* W2Mo2Se5Te3 (#156): PBE+D3(BJ) (remark: doubtful: the gap is so narrow that the bands may be inverted) hole effective mass (harmonic mean over directions) 1.040 m₀